Calculated properties

Task: estimate the HSE06 hybrid DFT result for Li on C's site in 4H-SiC (P63mc) (4H polytype, quasi-cubic (k) C site, charge +3, Li relaxed off the site, like an interstitial beside a vacancy) (remark: from a small supercell, whose images affect the defect strongly).
Answer: d(Li–Si) for the 3rd–4th closest Si atoms among the neighbours of Li and of its original site 2.35 Å, Li–Si bond-stretching force constant (3rd to 4th closest Si atoms among the neighbours of Li and of its original site) 3.7 eV/Å², lithium–silicon separation for the 5th closest Si in the combined coordination environment of Li and its unrelaxed site 2.37 Å, radial force constant for the 5th shortest Li–Si contact (counting Si atoms neighbouring Li or its unrelaxed site) 3.7 eV/Å², lithium–silicon separation for the 6th closest Si in the combined coordination environment of Li and its unrelaxed site 2.38 Å and radial force constant for the 6th shortest Li–Si contact (counting Si atoms neighbouring Li or its unrelaxed site) 3.3 eV/Å²